SrCa₃Hf₄O₁₂ [Pm] was studied in a switching path (energies and Berry phases in r²SCAN), where its ideal switching field equals 477.4 MV/cm.